1. CaCdAsBr [Pmm2], under 2 GPa pressure: DFT-PBE mean atomic volume 25.3 Å^3/atom